1. GaAl2Bi3 in Imm2: SevenNet-l3i5+D3(BJ) (machine-learned potential) heat of formation 0.14 eV/atom
2. MoReTe4 in Cm, monoclinic: DFT (LDA) heat of formation 0.02 eV/atom
3. ordered Si0.5Sn0.5 in Cm, monoclinic: PET-MAD-S 1.6 (machine-learned potential) heat of formation 0.14 eV/atom
4. FeSi in P63/mmc, started as NiAs type: MACE-MPA-0 (machine-learned potential) heat of formation -0.37 eV/atom [expt.: FeSi (P213): formation enthalpy = -80.3 kJ/mol (298 K)]
5. HfMo3N4 in P2/m, monoclinic: WC heat of formation -1.06 eV/atom
6. Mg2Zn5STe6 in R3m, rhombohedral: SevenNet-0+D3(BJ) (machine-learned potential) heat of formation -0.54 eV/atom
7. FeAg12Cd3 in Pmm2: DFT (PBE) heat of formation 0.05 eV/atom
8. Ca2WTeO8 in I-4, tetragonal: DFT (r2SCAN) heat of formation -2.42 eV/atom
9. NaAuF4 in I4/mcm, tetragonal: SevenNet-l3i5 (machine-learned potential) heat of formation -1.75 eV/atom
10. Cu2TlGaS4 in I-4, tetragonal: DFT (LDA) heat of formation -0.54 eV/atom
11. NbTiSiGe in Pm, monoclinic: SevenNet-0 (machine-learned potential) heat of formation -0.63 eV/atom
12. PtNi2 in Immm, orthorhombic: r²SCAN+rVV10 (remark: doubtful: it includes the strain energy of another functional's geometry) heat of formation -0.09 eV/atom
13. Ba2CaTi3O9 in Amm2, orthorhombic: DFT (PBE) heat of formation -3.09 eV/atom
14. VNbSe4 in Cmmm: DFT (LDA) (remark: doubtful: it includes the strain energy of another functional's geometry) heat of formation -0.62 eV/atom
15. PbWO5 in Pm: DFT (r2SCAN) heat of formation -1.58 eV/atom
16. Zn4STe2Se in Pmm2, orthorhombic: DFT (LDA) heat of formation -0.55 eV/atom
17. CSi9 in I-4, tetragonal: DFT (PBEsol) heat of formation 0.05 eV/atom
18. ZrVN2 in Pmmn, orthorhombic: PET-OMat-S (machine-learned potential) heat of formation -1.33 eV/atom
19. InGa2Al5N8 in P-42m, tetragonal: DFT (LDA) (remark: doubtful: it includes the strain energy of another functional's geometry) heat of formation -1.29 eV/atom
20. LaScAl2O6 in Imm2, orthorhombic: WC heat of formation -3.41 eV/atom
21. NbVC2 in R-3m: DFT (r2SCAN) (remark: doubtful: it includes the strain energy of another functional's geometry) heat of formation -0.59 eV/atom
22. Cs2HfWCl6 in P-3m1: DFT (r2SCAN) (remark: doubtful: it includes the strain energy of another functional's geometry) heat of formation -1.53 eV/atom
23. Ti3Pb2S2 in R-3m, rhombohedral: DFT (PBEsol) heat of formation -0.66 eV/atom
24. Ta4Ge3C in Pm, monoclinic: PET-OMAD-S (machine-learned potential) heat of formation 0.12 eV/atom
25. Fe7Sn4 in P-6m2, hexagonal: DFT (PBEsol) (remark: doubtful: it includes the strain energy of another functional's geometry) heat of formation 0.12 eV/atom
26. Pb3ZrPtS7 in I4mm, tetragonal: DFT (PBEsol) heat of formation -0.53 eV/atom
27. Sr2SnZrO6 in I4/m, tetragonal: optB88-vdW (remark: doubtful: it includes the strain energy of another functional's geometry) heat of formation -3.21 eV/atom
28. Sn2CO in R-3m, rhombohedral: revTPSS (remark: doubtful: it includes the strain energy of another functional's geometry) heat of formation 0.11 eV/atom
29. NaLaSi4 in Pmmm, orthorhombic: PET-MAD-S 1.6 (machine-learned potential) heat of formation -0.32 eV/atom
30. Re2Mo2S7Se in P3m1, trigonal: SevenNet-l3i5 (machine-learned potential) (remark: doubtful: it includes the strain energy of another functional's geometry) heat of formation -0.54 eV/atom
31. Ba2NbSnO6 in P4/mmm, tetragonal: DFT (PBEsol) heat of formation -2.63 eV/atom
32. GdRu2SiC in Cmcm, orthorhombic: PBE+U heat of formation -0.58 eV/atom